First-principles data

Crystal  Space group  Case  Theory  Remark  Result
zinc adatom on copper (100)  -  adsorbed without reacting with the surface  RPBE  the same calculation in r2SCAN+rVV10 missed its lab check  single-atom adsorption strength relative to the gas-phase atom (higher = more strongly bound) 0.84 eV
hexagonal GaN  -  (Ge(Ga) + Li(Ga)) complex, net spin moment: 1 μB for charge 0, 0 μB for charge -1  DFT-HSE06  the carrier changes its orbital on the way; from an extrapolated curve; such barriers missed their lab check, and real ones can be far lower  classical hole-capture energy barrier from the crossing of the configuration-coordinate curves, initial charge -1 0.01 eV
a-GeS₂  -  reaction Ge-S + HCl → Ge-Cl + H-S of one molecule with one Ge-S bond, single typical site: bond length 2.21 Å, Ge under attack with 4 S neighbors, departing S with 2 Ge neighbors and a bond angle of 98°  PBE0-D3(BJ) on r²SCAN+rVV10 geometries  a learned potential made the glass  computed band gap at Γ of the host cell before the molecule is added 2.79 eV; computed supercell band gap at Γ with the unreacted molecule nearby 2.75 eV; computed zone-center band gap of the reacted supercell 2.66 eV
Sn on Ga's site near the interface of amorphous HfO2 on amorphous InGa3Zn2O8  -  0.4 Å into the amorphous InGa3Zn2O8 from interface 2, at a site bonded to 4 O  DFT-HSE06  one site in one model  net spin moment, q = -1 0.00 μ_B; minimum bond length at the Sn atom (Sn–O bond), charge state -1 2.150 Å; Q(Sn) from IAO analysis, charge state -1 1.04 e
wurtzite Al₀.₆₇Sc₀.₃₃N(0001) film sandwiched between two Nb(111) electrodes under short-circuit boundary conditions  -  8 cation planes thick, ordered alloy with zigzag chains of the rarer cation, bcc Nb strained to fit the film, abrupt single-domain model, planes counted from the interface that the polarization points away from  r²SCAN+rVV10  not checked against measurements; the electrode is strained by up to 5.3%  N(EF) in cation plane 1 0.034 per eV per cation; N(EF) in cation plane 2 0.0044 per eV per cation; N(EF) in cation plane 3 0.00057 per eV per cation; N(EF) in cation plane 4 0.00012 per eV per cation; N(EF) in cation plane 5 0.00030 per eV per cation; N(EF) in cation plane 6 0.0015 per eV per cation
reaction Ni(iPr-dad)2* → Ni(CH3CH(CH3)NCHCHNC(CH3)CH3)(iPr-dad)* + H* on Ni/Si-terminated NiSi(111) precovered with 3.9 I per nm²  -  1.54 nm² cell, iPr-dad: 1,4-diisopropyl-1,4-diazabutadiene  rev-vdW-DF2  this method missed its lab check on clean surfaces' barriers; it binds differently on the clean surface  ΔETS relative to the clean surface (gas-phase reference for both) 0.70 eV
amorphous InGaZnO₄ (bare surface)  -  one impact of a neutral 25 eV Ar atom, polar angle 0°, aim offset 0.1 Å from the middle of the largest open gap between the top atoms, incoming line 1.13 Å from O (1.8 Å below top) and 1.83 Å from Zn (2.4 Å below top), 0 K substrate  r²SCAN molecular dynamics  the total energy wasn't well conserved; one trajectory, not a mean; a learned potential made the glass  end-of-run kinetic energy of the non-escaping atoms at t = 474 fs 6.06 eV; final ΔE_pot (t = 474 fs) 8.94 eV; accumulated damping loss E_damp to the surrounding solid at the last time step (t = 474 fs) 7.78 eV
amorphous In-Ga-Zn-O (In:Ga:Zn = 3:1:1)  -  O atom (bonded to 1 In and 2 Ga; to 2 In and 1 Ga without the defect; 3.62 Å from the defect) at an O vacancy with one H 2.2 Å away (charge -1; as H on metal; the missing O was bonded to 2 In and 1 Zn; the metals nearest to the vacant site are In at 1.6 Å, Zn at 1.7 Å, In at 2.4 Å, Ga at 3.3 Å and In at 3.5 Å)  DFT-r2SCAN  such values missed their lab check; a learned potential made the glass; it may ionize in a larger cell; metals trap two of the electrons, and in HSE06 such forms are almost never as stable as charge +1  ¹⁷O quadrupole coupling C_Q (eQV_zz/h) 3.30 MHz; quadrupolar asymmetry parameter ηQ 0.58
α-cristobalite SiO₂(101) surface with 4.9 single silanol groups/nm²  -  reaction O-H* + BCl3 + pyridine → O-BCl2* + pyridine·HCl (first ligand exchange), 1.63 nm² supercell  r²SCAN+rVV10  this method missed its lab check on barriers; a higher saddle may lie on the way; the saddle covers only a later part of the step; the saddle covers only part of the step  ΔE‡_rev (adsorbed products → TS) 0.05 eV
amorphous Ga-Zn oxide (Ga:Zn = 1:1)  -  Ga atom (bonded to 4 O; 2.84 Å from the defect) at interstitial H (charge -1; as H on metal; nearest metals Zn at 1.6 Å, Zn at 1.8 Å, Ga at 2.8 Å, Zn at 2.9 Å and Zn at 2.9 Å)  HSE06 on r²SCAN geometries  such values missed their lab check; a learned potential made the glass; usually not the lowest form at this charge  ⁷¹Ga C_Q 18.7 MHz
In 5-mer on clean Ge(100) reconstructed p(2×2) with buckled dimers  -  most stable cluster geometry obtained, surface reaction not included  r²SCAN+rVV10  this method missed its lab check; the flat form isn't level  average adatom–adatom binding energy per atom of the cluster, isolated-adatom reference (positive = attractive) 0.36 eV; Eb/n relative to isolated gas-phase atoms (positive = bound) 2.89 eV; fragmentation energy, N → 3 + 2 atoms, both fragments adsorbed 0.06 eV
diamond cubic Si  #227  (Sn(Si) + Te(Si)) complex, charge +1, spin 1/2, about C3v symmetry, nucleus: Si with 4 Si at 2.35 to 2.36 Å, 4.49 Å from the atom with the most spin, mean of 3 alike  DD-PBE0 on HSE06 geometries  probably depends on the cell's size  Voronoi atomic spin population ρ 0.002 electrons
S adsorbed on clean Ir(100), coverage 13.6 nm⁻²  -  1.18 nm² surface cell  r²SCAN+rVV10  a rebuilt layer, which a real surface needn't reach; from a provisional projection  arithmetic mean of the S-Ir ICOHP over added S atoms bonded to 3 Ir -3.24 eV; average S–Ir ICOBI of added S atoms coordinated to 3 Ir 0.52
pristine Ni(111) surface  -  reaction CoCp(CO)2 → Co(C5H5)(CO)* + CO* (dissociative adsorption), 0.83 nm² surface cell  r²SCAN+rVV10  -  R(Co-C) in the transition-state geometry, bond broken 2.15 Å; lower limit of the transition-state imaginary frequency 64 cm⁻¹
reaction cyclo[C(CH3)(CHC(CH3)(O))OSi]* → SiC(CH3)(CHC(CH3)(O))(O)* on Rh(100)  -  -  optB88-vdW//rev-vdW-DF2  the same calculation in rev-vdW-DF2 missed its lab check; further bonds break past the saddle  forward barrier Ea,fwd, referenced to the adsorbed reactant 2.16 eV
a-Al₃O₃N  -  reaction Al-N + H2 → Al-H + H-N of one molecule with one Al-N bond, attack at Al with 1 O and 3 N nearest neighbors, breaking a typical 1.89 Å bond to N, which has 4 Al neighbors and bond angles of 82°, 88° and 114° with that bond  transition-state theory on r²SCAN+rVV10  not checked against measurements; a learned potential made the glass; other bonds change too; rough, as the saddle's unstable mode wasn't resolved; the attacked bond doesn't fully break; no tunnelling or back reaction  decadic logarithm of the kinetic prefactor in s⁻¹ with the zero-point vibrational term at 25 °C 14.3; decadic logarithm of the kinetic prefactor in s⁻¹ with the zero-point vibrational term at 400 °C 13.5; decadic logarithm of the kinetic prefactor in s⁻¹ with the zero-point vibrational term at 900 °C 13.2
amorphous In-Ga oxide (In:Ga = 1:5)  -  H atom (neighbours Ga at 1.72 Å (which has 3 O), In at 1.96 Å (5 O); nearest O at 2.59 and 2.69 Å) at an O vacancy holding one H (charge -1; as H on metal; the missing O was bonded to 1 In and 2 Ga; nearest metals In at 1.9 Å, Ga at 2.0 Å, Ga at 2.8 Å, Ga at 3.5 Å and Ga at 3.6 Å)  HSE06 on r²SCAN geometries  such values missed their lab check, which had only other elements; a learned potential made the glass; it may ionize in a larger cell; metals trap two of the electrons, and in HSE06 such forms are almost never as stable as charge +1  NQCC C_Q for ²H 0.071 MHz; quadrupolar asymmetry parameter ηQ 0.10
bilayer of GaSe-type GaInS2 (S-Ga-In-S from the bottom) on SnSe2 in AbC BccB stacking  -  site order bottom to top, uppercase = anion, coherently strained layers  optB86b-vdW  not checked against measurements  valence band maximum with respect to the top-surface vacuum level -6.228 eV; EC − E_vac,top -5.605 eV
monoclinic ZrO₂  -  (Ga(Zr) + Hf(Zr)) complex, charge 0, spin 1/2, about C1 symmetry, nucleus: Zr with 7 O at 2.03 to 2.28 Å, 2.28 Å from the atom with the most spin  PBEsol on HSE06 geometries  a lower, rearranged state exists; the isotropic part is numerically unsure by about 3 MHz; the isotropic part lacks core polarization  isotropic ⁹¹Zr HFCC 7.02 MHz
amorphous In-Zn mixed oxide with a molar In-to-Zn ratio of 2:1  -  Zn atom (bonded to 4 O; 2.41 Å from the defect) at interstitial H (charge +1; as a hydroxyl; nearest metals Zn at 2.4 Å, In at 2.5 Å, In at 2.6 Å, In at 2.7 Å and Zn at 2.8 Å)  DFT-r2SCAN  not checked against measurements; a learned potential made the glass; without the cell's charged background, about 0.2 eV higher per unit of positive charge; with the core hole its sign may differ  initial-state Zn 1s core-level binding energy shift relative to the Zn average in the defect-free film -0.09 eV; initial-state chemical shift of the Zn 1s XPS binding energy from the same atom's defect-free value 0.13 eV
rutile GeO₂  #136  Cd(Ge), charge 0, spin 1, about D2h symmetry, nucleus: Ge with 6 O at 1.84 to 1.91 Å, 3.48 Å from the atom with the most spin, mean of 4 alike  r²SCAN on HSE06 geometries  the isotropic part lacks core polarization  isotropic ⁷³Ge hyperfine constant 2.41 MHz; b(⁷³Ge) (hyperfine tensor with A∥ = a + 2b) -0.14 MHz
CaTiO₃ perovskite, 4 Ca replaced by K and 4 Ti replaced by Ta, 8 formula units  -  one SQS supercell, lattice and ions fully relaxed  r²SCAN+rVV10  not checked against measurements; the perovskite cell's tilts and polarity may come from its cation order  energy measured from the phase-separated perovskites 0.5 CaTiO₃ + 0.5 KTaO₃ 174.2 meV per formula unit
η2-CuAl(001) (Al/Cu-terminated, axes b < c < a) with an adlayer of H atoms  -  surface cell area 1.23 nm²  r²SCAN+rVV10//rev-vdW-DF2  not checked against measurements; lies above a mixture of thinner and denser layers in rev-vdW-DF2  adlayer formation energy per adsorbate at 10.6/nm², with gas-phase H₂ as the reference state -0.02 eV
Ge3≡Ge• dangling bond near the Al₂O₃/Ge(001) interface  -  0.7 Å into the Ge from interface 1, the upper (001) face of Ge against Al2O3, total charge 0, reaction: Ge-H + H′2 → Ge-H′ + HH′  DFT-r2SCAN  one path at one site in one model; an end point may not be fully relaxed; the path dips below its start; not checked against measurements  energy of reaction (final minus initial state) 0.00 eV
amorphous Ga-Zn oxide (Ga:Zn = 1:2)  -  Zn atom (bonded to 4 O; 3.72 Å from the defect) at interstitial H (charge -1; as H on metal; nearest metals Zn at 1.6 Å, Zn at 1.6 Å, Ga at 3.0 Å, Zn at 3.5 Å and Zn at 3.6 Å)  HSE06 on r²SCAN geometries  such values missed their lab check; a learned potential made the glass; usually not the lowest form at this charge; includes a lasting rearrangement of the glass  ⁶⁷Zn NMR quadrupolar coupling parameter C_Q 16.7 MHz
conversion of adsorbed HCOOH to adsorbed HCOO plus adsorbed hydrogen on Ru(10-15) covered beforehand by 1.2 DMBD per nm²  -  1.69 nm² cell, dmbd: 2,3-dimethylbutadiene  RPBE//rev-vdW-DF2  -  reverse activation barrier from the separately adsorbed products 1.68 eV
Si₂H₆* → 2 SiH₃* on mixed Co/Si-terminated CoSi(100) with 3.4 CO/nm² preadsorbed  -  surface cell area 1.17 nm²  optB88-vdW//rev-vdW-DF2  the same calculation in rev-vdW-DF2 missed its lab check on clean surfaces' barriers; the clean surface's value is doubtful  ΔETS relative to the clean surface (gas-phase reference for both) -0.07 eV
sapphire (Al₂O₃)  -  (Ga(Al) + V(O)) complex, net spin moment: 1 μB for charge +1, 0 μB for charge 0  DFT-HSE06  one charge is never the lowest (negative U); such barriers missed their lab check, and real ones can be far lower  classical electron-capture energy barrier from the crossing of the configuration-coordinate curves, initial charge +1 2.25 eV; Marcus barrier for conduction-band electron capture by the +1 charge state 1.32 eV; classical hole-capture energy barrier from the crossing of the configuration-coordinate curves, initial charge 0 0.40 eV; Marcus barrier for hole capture in charge state 0 0.27 eV
otherwise clean Ge(001)-(2×1) surface  -  reaction F* + H* → HF(g) (recombinative desorption) at facing atoms of two dimer rows (Ge-F and Sn-H), 2.56 nm² surface cell  r²SCAN+rVV10  -  ZPE contribution to the activation energy -0.08 eV; ZPE contribution to the reaction energy, taken to the separated products 0.02 eV
NiSi₂  #225  Heᵢ, lowest-energy site, He coordinated by 8 Si and 6 Ni, relative to He gas  r²SCAN+rVV10 on rescaled r²SCAN geometries  not checked against measurements  energy of solution ΔE_sol (ZPE not included) 1.72 eV; zero-point-corrected dissolution energy (zero-point term from r²SCAN) 1.84 eV
wurtzite AlN  -  (Si(Al) + Nᵢ) complex, charge -1, spin 1/2, about C1 symmetry, nucleus: Al with 5 N at 1.92 to 2.08 Å, 2.94 Å from the atom with the most spin  DFT-HSE06  this charge is never the stable one; the isotropic part lacks core polarization  smallest-magnitude principal component of A(²⁷Al) 26.2 MHz; aluminum-27 A-tensor principal value ranked second by magnitude 26.3 MHz; largest-magnitude principal value of the ²⁷Al hyperfine tensor 30.4 MHz
6-layer WS₂ in AbA CaC BcB CaC AbA BcB stacking  -  atomic planes listed from the bottom, A/B/C for anions and a/b/c for cations  r²SCAN+rVV10  not checked against measurements  V_2 − V_1 (mean electrostatic potential at each layer's atoms, layers numbered from the bottom) 60.5 mV; interlayer electron transfer from layer 1 up to layer 2 -1.69 ×10¹² cm⁻²; V_3 − V_2 (mean electrostatic potential at each layer's atoms, layers numbered from the bottom) 55.1 mV; interlayer electron transfer from layer 2 up to layer 3 -1.71 ×10¹² cm⁻²; V_4 − V_3 (mean electrostatic potential at each layer's atoms, layers numbered from the bottom) -54.9 mV; interlayer electron transfer from layer 3 up to layer 4 1.72 ×10¹² cm⁻²